First-principles data

| Compound | Space group | Method | Volume [Å3/atom] |
|---|---|---|---|
| orthorhombic K₂NaMnAs₂ | Ibam, No. 72 | DFT (PBE) | 28.3 |
| tetragonal Pt₂NCl | P4₂, No. 77 | DFT (PBE) | 21.0 |